{"compound": "Eu2ReC3H", "space_group": "Immm", "method": "DFT-r2SCAN", "net magnetic moment μ [μ_B/atom]": 0.00}
{"compound": "Ni3O4", "space_group": "Pbam", "method": "r²SCAN+U", "net magnetic moment μ [μ_B/atom]": 0.00}
{"compound": "Ba2LaOsO6", "space_group": "R-3", "method": "DFT-HSE06", "net magnetic moment μ [μ_B/atom]": 0.00}
{"compound": "IrReHo2B4", "space_group": "Pmn2_1", "method": "DFT-PBE", "remark": "4f moments left out", "net magnetic moment μ [μ_B/atom]": 0.00}
{"compound": "Li2FeH6", "space_group": "Imm2", "method": "DFT-r2SCAN", "net magnetic moment μ [μ_B/atom]": 0.00}
{"compound": "Mn5V4Ta", "space_group": "I4/mmm", "method": "DFT-r2SCAN", "net magnetic moment μ [μ_B/atom]": 0.18}
{"compound": "Bi2MgCs4", "space_group": "R-3m", "method": "r²SCAN+rVV10", "net magnetic moment μ [μ_B/atom]": 0.00}
{"compound": "TiHfPb2O6", "space_group": "Cm", "method": "DFT-HSE06", "net magnetic moment μ [μ_B/atom]": 0.00}
{"compound": "LiMgAgC4", "space_group": "C2", "method": "DFT-r2SCAN", "net magnetic moment μ [μ_B/atom]": 0.00}
{"compound": "ZrZnAc2O6", "space_group": "R-3", "method": "DFT-HSE06", "net magnetic moment μ [μ_B/atom]": 0.00}
{"compound": "MoNbLaKO6", "space_group": "P6_3/mmc", "method": "DFT-r2SCAN", "net magnetic moment μ [μ_B/atom]": 0.00}
{"compound": "B3PO6", "space_group": "C2", "method": "DFT-PBE", "net magnetic moment μ [μ_B/atom]": 0.00}
{"compound": "AlAuCuMn", "space_group": "F-43m", "method": "DFT-r2SCAN", "net magnetic moment μ [μ_B/atom]": 1.00}
{"compound": "VCrO4", "space_group": "Cc", "method": "DFT-r2SCAN", "net magnetic moment μ [μ_B/atom]": 0.50}
{"compound": "MgCl2", "space_group": "P-62m", "method": "vdW-DF-cx", "net magnetic moment μ [μ_B/atom]": 0.00}
{"compound": "Ba4Sb3", "space_group": "I-43d", "method": "DFT-r2SCAN", "net magnetic moment μ [μ_B/atom]": 0.00}
{"compound": "K3CrO4", "space_group": "Fmm2", "method": "r²SCAN+U", "net magnetic moment μ [μ_B/atom]": 0.00}
{"compound": "Rb7Cs2Br9", "space_group": "Amm2", "method": "DFT-r2SCAN", "net magnetic moment μ [μ_B/atom]": 0.00}
{"compound": "LaNa3Sb2", "space_group": "P-3m1", "method": "r²SCAN+rVV10", "net magnetic moment μ [μ_B/atom]": 0.00}
{"compound": "Nb3Ra2KO10", "space_group": "P1", "method": "DFT-HSE06", "net magnetic moment μ [μ_B/atom]": 0.00}
{"compound": "Co3BaO4", "space_group": "Pmm2", "method": "r²SCAN+U", "net magnetic moment μ [μ_B/atom]": 0.00}
{"compound": "Ca2Y3Si3", "space_group": "P63/mcm", "method": "DFT-r2SCAN", "net magnetic moment μ [μ_B/atom]": 0.12}
{"compound": "MnCaGe", "space_group": "P4/nmm", "method": "DFT-PBE", "net magnetic moment μ [μ_B/atom]": 0.00}
{"compound": "ordered Mg0.75Cd0.25S", "space_group": "P-43m", "method": "DFT-r2SCAN", "net magnetic moment μ [μ_B/atom]": 0.00}
{"compound": "MoNb2TaS8", "space_group": "Cm", "method": "r²SCAN+rVV10", "net magnetic moment μ [μ_B/atom]": 0.08}
{"compound": "Y2CoGe6", "space_group": "Amm2", "method": "DFT-r2SCAN", "net magnetic moment μ [μ_B/atom]": 0.00}
{"compound": "GdBa2CsSe4", "space_group": "Cmcm", "method": "r²SCAN+rVV10", "net magnetic moment μ [μ_B/atom]": 0.00}
{"compound": "ZnPtIr2Hf2", "space_group": "P-3m1", "method": "DFT-r2SCAN", "net magnetic moment μ [μ_B/atom]": 0.00}
{"compound": "ZnTlF3", "space_group": "Pm-3m", "method": "r²SCAN+rVV10", "net magnetic moment μ [μ_B/atom]": 0.00}
{"compound": "La2Se3", "space_group": "P-3m1", "method": "DFT-r2SCAN", "net magnetic moment μ [μ_B/atom]": 0.00}
{"compound": "Ti3Ni4Sb4", "space_group": "I-42m", "method": "DFT-r2SCAN", "net magnetic moment μ [μ_B/atom]": 0.00}
{"compound": "Cd3Mn2Te5", "space_group": "I-4m2", "method": "r²SCAN+rVV10", "net magnetic moment μ [μ_B/atom]": 0.00}